Calculated properties

Within r2SCAN, tetragonal Mn2As [P4/nmm] is found to have an enthalpy of formation of -0.37 eV per atom.
Within r2SCAN, cubic NbMnCo2 [Fm-3m] is found to have an enthalpy of formation of -0.23 eV per atom.
monoclinic BaNbMo2Te3 [P21/m] was studied in r2SCAN, where its enthalpy of formation equals -0.87 eV per atom.
triclinic CuMg2IrO6 [P1] was studied in r2SCAN, where its enthalpy of formation equals -1.61 eV per atom.
orthorhombic YGaN2 [Pmc21] was studied in r2SCAN, where its enthalpy of formation equals -1.09 eV per atom.
orthorhombic HfFeAs [Pnma] was studied in r2SCAN, where its enthalpy of formation equals -0.66 eV per atom.
Within r²SCAN+rVV10, trigonal TaMn3 [P3m1] is found to have an enthalpy of formation of -0.06 eV per atom.
tetragonal ordered Mg0.25Hg0.25Zn0.5Se [I-42m] was studied in HSE06, where its enthalpy of formation equals -0.86 eV per atom.
triclinic Zn4Sn3MoP16O48 [P1] was studied in r2SCAN, where its enthalpy of formation equals -2.10 eV per atom.
Within r²SCAN+rVV10, tetragonal CsCd4As3 [P4/mmm] is found to have an enthalpy of formation of -0.36 eV per atom.
Within r²SCAN+rVV10, OF2 [Pnma] is found to have an enthalpy of formation of -0.03 eV per atom.
Within r2SCAN, monoclinic CaAgO2 [C2/m] is found to have an enthalpy of formation of -1.75 eV per atom.